DFT results

r2SCAN run on β-gallia, carbon replacing oxygen next to carbon replacing oxygen (C_O–C_O), charge -1, at a 3-fold site of O, Ci but nearly C2h symmetry, atom: the other of the defect's two C, with 1 C and 3 Ga as neighbours finished: single-atom spring constant k_max along the stiffest direction with all other atoms clamped = 32.5 eV/Å², on-site IFC (intermediate axis, other atoms fixed) = 23.5 eV/Å², lowest eigenvalue of the single-atom Hessian (all other atoms frozen) = 17.0 eV/Å²